Calculated properties

Q: What does DFT (r2SCAN) give for the (001) surface of MgTi4N5 (Immm) (22.4 Å film)?
A: The mean distance to the nearest neighbour is 2.077 Å, the distance between the film's outermost nuclei is 20.93 Å and the shortest distance between two atoms is 1.955 Å.

Task: estimate the hybrid DFT (HSE06) result for the (100) face of orthorhombic La2STe2 (Cmc2_1, orthorhombic) (film 9.0 angstroms in thickness).
Answer: mean distance to the nearest neighbour 2.915 Å, distance between the film's outermost nuclei 7.367 Å and shortest distance between two atoms 2.609 Å